DFT results

| formula | symmetry | system | functional | remark | result |
|---|---|---|---|---|---|
| Hg4Cd2Se5S | P1, triclinic | - | SOGGA11 | - | ΔH_mix relative to CdHg2Se3 (Cc) and CdHg2S3 (Cc) 2.990 meV/atom |
| SnCrO4 | I-4m2, tetragonal | (100) slab, 3.8 Å film | BEEF-vdW | - | magnetic moment 0.33 μB per atom |
| orthorhombic NbCaO3 | - | (001) slab, 5.5 Å film | HSE | - | electron work function 2.44 eV |
| SnRhAgS4 | Imma, orthorhombic | neutral antisite sulfur on the rhodium sublattice, 28-atom cell, from the pure elements | HSE | doubtful: it includes the strain energy of another functional's geometry | formation energy 5.30 eV |
| RbGaSbH | P3m1 | (11-20) surface, 8.7 Å film | N12 | - | calculated smallest direct gap 1.687 eV |
| AgMo5 | C2/m, monoclinic | neutral vacant molybdenum site (site 2 of 3), 36-atom cell, Ag-rich | r²SCAN | - | formation energy 3.07 eV |
| Pt2ScY | Fm-3m, cubic | (110) slab, 9.5 Å film | GGA-PBEsol | - | electronic density of states near the Fermi level (within about 0.2 eV) 0.598 states/eV per atom |
| In9Ir2Ba | P6/mmm, hexagonal | cadmium atom occupying an indium lattice site (10-fold site), 1 in 18 | r2SCAN+SOC | - | electronic density of states near the Fermi level (within about 0.4 eV) 0.206 states/eV per atom |
| Rh2RuFeLa4Ge8 | Cm, monoclinic | - | LAK | - | electronic density of states near the Fermi level (within about 0.4 eV) 0.378 states/eV per atom |
| Zn4SSe2Te | I-4, tetragonal | neutral vacant selenium site (site 1 of 2), 32-atom cell | HSE | - | calculated largest eigenvalue gap in the neighborhood of the Fermi level 1.734 eV; calculated energy gap between occupied and unoccupied states 1.734 eV |
| RuVTa6 | I4/mmm, tetragonal | iron atom occupying a ruthenium lattice site, 1 in 4 | HSE | - | ΔE_sub 2.46 eV |
| CaLa2Ag6 | P6/mmm | (10-10) surface, 21.4 Å film | r²SCAN | - | electron work function 3.37 eV |
| beta-MoB2 | - | zinc atom occupying a molybdenum lattice site, 1 in 8 | GGA-PBEsol | - | electronic density of states near the Fermi level (within about 0.4 eV) 0.237 states/eV per atom |
| ZnHg5S3Se3 | P3m1, trigonal | chlorine atom occupying a sulfur lattice site (site 3 of 3), 1 in 9 | r2SCAN+SOC | doubtful: it includes the strain energy of another functional's geometry | ΔE_sub -0.15 eV |
| IrKS2 | - | (11-20) slab, about 11 Å thick (on the ordered crystal's own axes) | optPBE-vdW | - | electron affinity 3.14 eV |
| Pb2CdSe3 | Immm | - | r²SCAN | - | bulk modulus B 55 GPa |
| ZnSrSb2 | Pnma, orthorhombic | (010) slab, 10.9 Å film | HSEsol | - | calculated VBM–CBM gap 0.00 eV |
| NiMgP2O7 | C2, monoclinic | sulfur atom occupying an oxygen lattice site (site 1 of 4), 1 in 21 | WC | - | calculated energy gap between occupied and unoccupied states 1.198 eV |
| RbGaBiH | P3m1 | neutral H vacancy, 36-atom cell | r²SCAN | - | average outward breathing displacement of the defect's nearest neighbours 0.041 angstrom; maximum host-atom displacement Δr_max 0.052 angstrom |
| InCdPSe | R3m, rhombohedral | (11-20) slab, 4.2 Å film | GGA-PBEsol | - | electron affinity 3.72 eV |
| Ga3Al3P2As4 | Pmm2 | Si substituting for Ga (next to 3 As and 1 P), 1 in 6 | HSE | doubtful: it includes the strain energy of another functional's geometry | ΔE_sub 1.85 eV |
| ZnPdLa4 | P4/mcc, tetragonal | (101) slab, 9.3 Å film | HSE | - | calculated VBM–CBM gap 0.00 eV |
| GeS2 | I-42d | Mn substituting for Ge, 1 in 10 | HSE | doubtful: it includes the strain energy of another functional's geometry | ΔE_sub 1.30 eV |
| CdBaO2 | Pnma, orthorhombic | (001) slab, 11.9 Å film | HSE03 | - | calculated smallest direct gap 2.500 eV |
| Nb2S | P4/nmm, tetragonal | - | GFN1-xTB (tight binding) | doubtful: it relaxed to a cell whose proportions differ from the given one's by over 8% | electronic density of states near the Fermi level (within about 0.4 eV) 1.677 states/eV per atom |
| güggenite (Cu2MgO3) | - | - | SOGGA11 | - | electronic density of states near the Fermi level (within about 0.4 eV) 0.377 states/eV per atom |
| CrMgRbF6 | P312, trigonal | (11-20) slab, 5.2 Å film | PBEsol+U | - | magnetic moment 0.33 μB per atom |
| AlSc4Mg3 | P4/mmm, tetragonal | (110) slab, 4.9 Å film | LDA | doubtful | electronic density of states near the Fermi level (within about 0.2 eV) 1.496 states/eV per atom |
| MgSr5 | R32, rhombohedral | (10-10) slab, 8.1 Å film | r²SCAN | - | electron work function 2.62 eV |
| Al2InAs3 | P3m1, trigonal | neutral vacant aluminum site (site 4 of 4), 36-atom cell, from the pure elements | LDA | doubtful: it includes the strain energy of another functional's geometry | formation energy 3.19 eV |
| Al3Cu8Ru | P3m1, trigonal | neutral vacant copper site (site 6 of 8), 36-atom cell | r2SCAN+SOC | - | electronic density of states near the Fermi level (within about 0.4 eV) 0.365 states/eV per atom |
| InBr3 | C2/m, monoclinic | isolated sheet, 1 layer | r2SCAN+D3(BJ) | - | energy of cleavage 0.18 J/m2 |